compound  symmetry  method  result
rhombohedral ordered UGa0.5Al1.5  R-3m, no. 166  r2SCAN  magnetic moment 0.0 μB/atom
tetragonal Re3Fe(111) surface  I4/mmm, no. 139  r2SCAN  E_vac − EF 4.8 eV
monoclinic Ca2Fe7O11  C2/m, no. 12  HSE06, on the structure from r²SCAN  high-frequency dielectric constant 10.22
orthorhombic Ca6PtAg5  Cmmm, no. 65  r2SCAN  density ρ 5.58 g/cm³; formation energy with respect to competing phases 32 meV per atom; cohesive energy 3.11 eV atom⁻¹; total density of states (TDOS) at EF 0.71 per eV per atom